Simulation summary

- monoclinic As1 B5 N2 P1 Sb1 (No. 8): HISS (remark: doubtful: the cell and its end members may not have kept one structure) energy of mixing from B5N2P2As and B5N2Sb2As in the Cm structure 17.65 meV/atom